Computed values

Crystal & System & Theory & Remark & Result \\
\hline
the gas-phase dissociative ionization e⁻ + InMe2(OSiMe3) → InMe2 + OSiMe3⁺ (rearranged) + 2 e⁻ & - & PBE0-D3(BJ)//ωB97X-D3(BJ) & not checked against measurements & thermochemical threshold energy at 0 K 10.06 eV \\
bare TiN(100) & reaction [C2H6N]* + Mo(PhEt)2 → [C2H6N]Mo(PhEt)* + PhEt (Mo(PhEt)2 = bis(ethylbenzene)molybdenum) at a full inhibitor layer of bis(dimethylamino)dimethylsilane (bound by SiMe2(NMe2)2 → SiC4H12N* + C2H6N*; 1.1 per nm²), less one molecule per cell,, 1.78 nm² cell, gas at 10 Pa & transition-state theory on r²SCAN+rVV10 & not checked against measurements; from a constrained structure, not a true saddle; its electronic state is in doubt; the true top may be higher; with estimated vibrations & log10 of the prefactor of the reaction from the adsorbed state in s⁻¹ (250 °C) 13.1; log10 of the rate constant of the reaction from the adsorbed state in s⁻¹ (250 °C) -8.1 \\
slab model of the tetragonal HfO$_2$ (101) surface (P42/nmc, free-standing, 5 cation layers) & Miller indices referred to a 3.6 × 3.6 × 5.2 Å cell, 2 H$_2$O adsorbed per 45 Å² surface cell on each side & r²SCAN+rVV10 & not checked against measurements; it may have no barrier to the lower form; only metastable & spacing between cation layers 1 and 2 (counted from the surface, mean of both faces) 2.947 Å; spacing between cation layers 2 and 3 (counted from the surface, mean of both faces) 2.936 Å \\
gaseous HfCp(OH) & name: (cyclopentadienyl)(hydroxo)hafnium & r²SCAN-D4//ωB97X-D3(BJ) & - & electronic energy of the triplet relative to the singlet 0.02 eV \\
bare Cu(111) slab & N atom (bonded to 3 Si, and to Cu of the surface) of intact adsorbed trisilylamine, areal coverage of 1.14 per square nanometer & r²SCAN ΔSCF on r²SCAN+rVV10 geometries & its lab check passed, but had no case like this & core-level N 1s binding energy (from the Fermi level, calibrated to one measured line) 397.83 eV \\
germanium (Ge) & Sb interstitial migration, path: the lowest for long-range travel, charge +1 & DFT (PBEsol) & a rival form or path lies close; the same calculation in r2SCAN missed its lab check & migration volume (positive if pressure raises the barrier) 3.4 Å³; slope of the migration barrier with tensile biaxial strain in the (001) plane (minimum over orientations) -76 meV/%; slope of the migration barrier with tensile biaxial strain in the (001) plane (maximum over orientations) 13 meV/%; slope of the migration barrier with tensile strain under uniaxial stress along [110] (minimum over orientations) -88 meV/%; slope of the migration barrier with tensile strain under uniaxial stress along [110] (maximum over orientations) 47 meV/% \\
grain boundary diffusion of Te along the Σ5 (210)[001] symmetric tilt grain boundary in fcc Ag & - & DFT (PBEsol) & the same calculation in r2SCAN missed its lab check & segregation energy from its most stable site in bulk Ag (negative if bound) -0.64 eV \\
clean amorphous InGaZnO$_4$ surface & surface O atom (bonded to 2 Ga, and to Si of the adsorbate; 0.2 Å below the adsorbate-free surface's top heavy atom) beside intact adsorbed Si(OEt)4, areal coverage of 0.86 per square nanometer & r²SCAN+rVV10 & one small patch, and a learned potential made the glass; at best metastable, as a reacted form is lower & shortest bond length O-Ga 1.83 Å; longest bond length O-Ga 2.17 Å; bond length O-Si (to the adsorbate) 1.68 Å \\